Calculated properties

At the GGA-PBEsol level, an ordered alloy formed by replacing 1 out of every 8 In atoms with Ge in indium phosphide InP [F-43m, cubic] (neutral In7GeP8 supercell, space group F-43m, uniaxial tension along [111], all other stress components relaxed) (remark: not checked against measurements; earlier instabilities weren't tested) shows an ideal tensile strength (first peak of the true stress) of 11.8 GPa, an engineering tensile strain at the peak stress of 18.5 % and a change in the ideal tensile strength from the pure host's of -6.1 %.
At the HSE06 hybrid DFT level, a Ga vacancy adjacent to a S-for-N substitution in gallium nitride GaN (net spin moment: 2 μB for charge 0, 1 μB for charge -1) (remark: such energies were too low in their lab check) shows a vertical emission energy if radiative (electron capture at charge 0) of 1.07 eV, a vertical photoionization energy (electron release from charge -1) of 2.29 eV, a vertical emission energy if radiative (hole capture at charge -1) of 0.93 eV and a vertical photoionization energy (hole release from charge 0) of 2.14 eV.
According to r2SCAN meta-GGA, an O atom (bonded to 3 In and 1 Ga; to 2 In and 1 Ga without the defect; 3.54 Å from the defect) at an O vacancy (charge +2; the missing O was bonded to 2 In, 1 Ga and 1 Zn; nearest metals In at 2.3 Å, In at 2.6 Å, Zn at 2.7 Å, Ga at 2.7 Å and In at 3.4 Å) in In-Ga-Zn oxide (amorphous, 2:3:1 metal atomic ratio) (remark: such values missed their lab check; a learned potential made the glass) has a quadrupole coupling C_Q of ¹⁷O of 3.01 MHz and a field-gradient asymmetry η of 0.80.
At the HSE06 hybrid DFT level, S on a lattice site adjacent to Pt on a lattice site in Si (most stable geometry for each charge state) (remark: the spin is unsure) shows a relaxation volume (charge 0) of -4.7 Å³, a slope of the formation energy with tensile biaxial strain in the (001) plane (charge 0) of 36 meV/%, a slope of the formation energy with tensile strain under uniaxial stress along [110] (charge 0, minimum over orientations) of -15 meV/% and a slope of the formation energy with tensile strain under uniaxial stress along [110] (charge 0, maximum over orientations) of 49 meV/%.
At the r2SCAN meta-GGA level, an O atom (bonded to 2 Ga and 2 Zn; 3.01 Å from the defect) at an O vacancy holding one H (charge +1; as H on metal; the missing O was bonded to 1 In, 1 Ga and 2 Zn; nearest metals Zn at 1.9 Å, Zn at 1.9 Å, In at 2.2 Å, Ga at 2.5 Å and Ga at 3.6 Å) in In-Ga-Zn oxide (amorphous, 1:4:1 metal atomic ratio) (remark: such values missed their lab check; a learned potential made the glass) shows a quadrupole coupling C_Q of ¹⁷O of -2.55 MHz and a field-gradient asymmetry η of 0.64.
At the r2SCAN on HSE06 geometries level, a N-for-O substitution adjacent to a La-for-Zr substitution in monoclinic ZrO2 [P21/c, monoclinic] (charge +1, spin 1/2, on the O site with 3 Zr at a mean 2.09 Å, about C1 symmetry, nucleus: Zr with 6 O at 2.06 to 2.29 Å and 1 N at 2.31 Å, 2.31 Å from the atom with the most spin) shows a quadrupole coupling eQVzz/h of ⁹¹Zr of 35.1 MHz and a net spin on the atom (in its Voronoi cell) of -0.009 electrons.
According to GGA-PBEsol, a B vacancy adjacent to a Zr-for-B substitution in c-BN (lowest-energy state along the hop path) (remark: not checked against measurements) has a relaxation volume (charge -2, Fermi level at the valence band top) of 16.0 Å³ and a relaxation volume (charge -2, Fermi level at the conduction band bottom) of 15.1 Å³.
At the PBEsol on HSE06 geometries level, a Sc-for-Hf substitution adjacent to a C-for-O substitution in monoclinic HfO2 [P21/c, monoclinic] (charge +1, spin 1, on the O site with 3 Hf at a mean 2.08 Å, about C1 symmetry, nucleus: Hf with 6 O at 2.04 to 2.27 Å and 1 C at 2.46 Å, 2.46 Å from the atom with the most spin) (remark: the ground state is unsure) shows a net spin on the atom (in its Voronoi cell) of 0.098 electrons.
At the r2SCAN meta-GGA level, F at an interstitial site in molybdenum silicide MoSi2 [I4/mmm, tetragonal] (lowest-energy site, F coordinated by 1 Si and 1 Mo) shows a vibrational energy ħω of F in the fixed host (lowest of three modes) of 21 meV, a vibrational energy ħω of F in the fixed host (middle of three modes) of 21 meV and a vibrational energy ħω of F in the fixed host (highest of three modes) of 109 meV.
At the r2SCAN ΔSCF on r2SCAN+rVV10 geometries level, an N atom (in C8H24MoN4; bonded to 2 C and Mo; one of 3 alike) of reacted Mo(NMe2)4 (inserted into a surface Si-O bond) on a-SiO2 (4.1 F/nm²) (0.69 nm⁻² coverage) (remark: its lab check passed, but had no case like this; one small patch, and a learned potential made the glass; the surface is metastable, as it has a lower form; other products may be lower) shows a core-level N 1s binding energy (from the vacuum level of the adsorbate-free surface, calibrated to one measured line) of 403.13 eV.
According to r2SCAN ΔSCF on HSE06 geometries, a Si atom (bonded to 4 N at 1.65 to 1.80 Å; 2.8 Å from the defect's centre; 3.4 Å into the amorphous Si3N4 from the interface) at interstitial O (charge -2; 3.2 Å into the amorphous Si3N4 from the interface) in a stack of SiO2/Si3N4 interface (remark: atoms' shifts narrowly missed their lab check; one small model of the interface; not converged with the cell's size; the frozen core made Si's shifts 12% too large in test molecules) has a core-level Si 2p binding-energy shift (relative to the mean line inside the amorphous Si3N4 without the defect) of -1.39 eV.
According to LAK ΔSCF on r2SCAN geometries, an O atom (neighbours Ga at 1.83 Å (which has 4 O), Ga at 1.85 Å (4 O), In at 2.09 Å (6 O); 3.5 Å from the defect) at an O vacancy (charge +2; the missing O was bonded to 1 In and 2 Ga; nearest metals In at 2.4 Å, Ga at 2.5 Å, Ga at 2.6 Å, Ga at 2.8 Å and Ga at 3.2 Å) in a-InGaO (In:Ga = 1:2) (remark: not checked against measurements; a learned potential made the glass; includes a lasting rearrangement of the glass; without the cell's charged background, about 0.2 eV higher per unit of positive charge) has a core-level O 1s binding-energy shift (relative to its element's mean in the defect-free film) of 0.06 eV.
According to GGA-PBEsol, TiO2 (anatase, 16 f.u.) with Er on 1 of the Ti sites and F on 1 of the O sites (configuration: lowest-energy found, stress: none, space group: Pm) (remark: not checked against measurements) has a lowest zone-center optical phonon (48-atom cell, no LO-TO splitting) of 59 cm-1 and a highest zone-center optical phonon (48-atom cell, no LO-TO splitting) of 825 cm-1.
According to binary-encounter-Bethe (BEB) theory on Hartree-Fock orbitals with an ωB97M-V threshold, gaseous SnF2Br (name: bromodifluorotin) (remark: this method missed its lab check) has a peak total electron-impact ionization cross section of 8.41 Å².
At the HISS + one-dimensional multiphonon theory with HSE06 coupling level, Ir on Ti's site in tetragonal SrTiO3 [I4/mcm] (net spin 1 μB at charge 0 and 0 μB at charge -1) (remark: depends on the cell's size; may include a distortion of the host itself; from an extrapolated curve; other routes probably dominate; such values missed their lab check badly, and real capture can be far faster) shows a direct multiphonon capture cross-section at 300 K (hole capture at charge -1) of 1.4e-20 cm².
At the r2SCAN ΔSCF on r2SCAN+rVV10 geometries level, a Ta atom (bonded to 5 N) of intact adsorbed Ta(NMe2)5 on clean (001)-oriented C54 TiSi2 surface (0.64 nm⁻² coverage) (remark: not checked against measurements; the thin slab distorts; the surface is metastable, as it has a lower form; at best metastable, as a reacted form is lower; less sure for a transition metal in a compound) shows an initial-state part of the Ta 4f7/2 shift (relative to Ta bonded to 5 N in gaseous Ta(NMe2)5, after adding the adsorbate-free surface's work function) of 1.08 eV.
According to PBE0-D3(BJ)//ωB97X-D3(BJ), the gas-phase formation of Ru(CH3CH2O)F4 and HF from RuF5 and CH3CH2OH by protonolysis (remark: the same calculation in ωB97M-V missed its lab check on transition metals' reaction enthalpies) has a reaction enthalpy at 298 K of -78.4 kJ/mol.
According to r2SCAN molecular dynamics, the recoil ejection of AlCl from the surface of reconstructed OH-terminated amorphous Al2O3 surface with 0.9 HCl/nm² added (kick along the outward normal to the group fragment of 1 Al and 1 Cl as a whole, which has 4 Al-O bonds to the surface and whose Al lies 2.50 Å below the highest atom, 1.11 nm² cell at 0 K) (remark: not checked against measurements; a learned potential made the glass) has an outward kinetic energy left to the fragment of 1 Al and 1 Cl once it has escaped (estimated after a recoil of 22.19 eV) of 5.54 eV.
According to ωB97M-V/SMD//B3LYP-D4 with no outer waters, [CoBr2(H2O)4] dissolved in water (octahedral, spin multiplicity 4) has an intrinsic atomic orbital charge on Co of 1.33 e, a mean intrinsic atomic orbital charge per Br ligand of -0.81 e, a mean intrinsic atomic orbital charge per water ligand of 0.07 e, an intrinsic atomic orbital charge on the most positive H of 0.430 e and a spin population on Co of 2.78.
According to r2SCAN-D4//ωB97X-D3(BJ), gaseous Rh(SiClF2)Cl2 has an energy of the singlet relative to the triplet of 16.4 kJ/mol.
According to r2SCAN+rVV10, the reaction W(CO)6 → W(CO)5* + CO* (dissociative adsorption) on clean (111) surface of Pt (cell cross-section 1.07 nm² parallel to the surface) (remark: its electronic state is in doubt) has a W-C distance at the transition state (a bond that the reaction breaks) of 2.75 Å and a lower bound on the transition state's imaginary frequency of 127 cm-1.
According to DD-PBE0 on HSE06 geometries, a Zr-for-Al substitution adjacent to a Ti-for-Al substitution in aluminum nitride AlN (charge -1, spin 1/2, about Cs symmetry, nucleus: Zr with 5 N at 2.09 to 2.59 Å, part of the defect and with the most spin) (remark: not checked against measurements; the ground state is unsure) has a quadrupole coupling eQVzz/h of ⁹¹Zr of 34.4 MHz.
According to HSE06 hybrid DFT, a Pd-for-Cd substitution in cadmium telluride CdTe (net spin moment: 2 μB for charge 0, 1 μB for charge -1) has a mass-weighted displacement ΔQ between the charge states (0/-1) of 4.97 amu^½ Å and a largest displacement of an atom between the charge states (0/-1) of 0.15 Å.
At the r2SCAN meta-GGA level, Cl at an interstitial site in titanium boride TiB2 [P6/mmm, hexagonal] (lowest-energy site, Cl coordinated by 1 B and 3 Ti) shows a vibrational energy ħω of Cl in the fixed host (lowest of three modes) of 62 meV, a vibrational energy ħω of Cl in the fixed host (middle of three modes) of 66 meV and a vibrational energy ħω of Cl in the fixed host (highest of three modes) of 66 meV.
At the r2SCAN with semicore states level, an O atom (bonded to 1 In, 1 Ga and 1 Zn at 1.84 to 2.09 Å) in amorphous In-Ga-Zn oxide (In:Ga:Zn = 2:1:3) (defect-free, quenched sample 6) (remark: such values missed their lab check; a learned potential made the glass) shows a quadrupole coupling C_Q of ¹⁷O of 4.31 MHz.
According to LAK on r2SCAN geometries, an In atom (bonded to 6 O at 2.06 to 2.63 Å) in amorphous In-Zn oxide (In:Zn = 5:1) (defect-free, quenched sample 3) (remark: such values missed their lab check, which had only other elements; a learned potential made the glass) has a quadrupole coupling C_Q of ¹¹⁵In of 235 MHz.
According to PBEsol + non-self-consistent spin-orbit coupling on rescaled r2SCAN geometries, a free-standing 0.98 nm diameter [001] nanowire of Ta2Si [I4/mcm] (24 atoms per repeat, as Ta16Si8, 300 K, current along the wire) (remark: not checked against measurements; partly reconstructed from the ideal cut; functionals differ widely on its moments; run without spin, though it may be magnetic) has a ballistic conductance of 2.94 G₀, a ballistic conductance per cross-sectional area of 0.302 ×10¹⁵ S/m², a ratio to the bulk's ballistic conductance per area of 0.930 and a ratio to the bulk's conductivity (at the same constant relaxation time) of 0.252.
At the CCSD(T) with measured sublimation enthalpies level, the net reaction MoF5(g) + 5Al(CH3)3(g) = Mo(s) + 5Al(CH3)2F(g) + (5/2)C2H6(g) shows a reaction enthalpy at 298 K of -9.68 eV.
According to RPBE on r2SCAN geometries, one impact of a neutral 15 eV Ar atom on Cl/Cu(111) with 9.1 Cl per nm² added to the bare surface (incident along the normal, aimed at a point 0.1 Å from the highest atom, which is Cl, on a line that passes 0.11 Å from Cl 1.6 Å above the top and 1.10 Å from Cu 0.4 Å below the top, slab at 0 K, at the moment of the greatest force on the projectile) (remark: not checked against measurements; one trajectory, not a mean) has a potential energy (relative to the slab at rest and the projectile far away) of 8.27 eV.
At the r2SCAN on HSE06 geometries level, a Ni-for-Ti substitution in anatase (TiO2) (charge -2, spin 1, about D2d symmetry, nucleus: Ni with 6 O at 2.01 to 2.09 Å, part of the defect and with the most spin) (remark: transition-metal guests' couplings missed their lab check; much of the isotropic part may be the PAW potential's error; the orbital term is left out, and may be large) shows an isotropic ⁶¹Ni hyperfine coupling a of 61.0 MHz.
According to r2SCAN on r2SCAN+rVV10 geometries, a Cl atom (in CH3AlCl; bonded to Al, and to Ti of the surface) of the adsorbed product of the step AlMe2Cl → AlMeCl* + Me* on clean (100) surface of TiN (0.86 nm⁻² coverage) (remark: the program warned about the relaxation's electronic state; the product may have lower forms) has a Bader charge of Cl (ground state) of -0.83 e, a Bader charge of Cl (with the core hole, counting its charge) of -0.11 e and an adsorbate's gain of Bader electrons with the core hole (which overstates the charge transfer) of 0.62.
At the optB88-vdW//rev-vdW-DF2 level, the reaction Hf(N(CH3)2)3N* + H* → Hf(N(CH3)2)2N* + HN(CH3)2* on Hf/N-terminated HfN(100) (remark: the same calculation in rev-vdW-DF2 missed its lab check; a much lower path may exist) shows an activation barrier from the separately adsorbed reactants of 2.33 eV.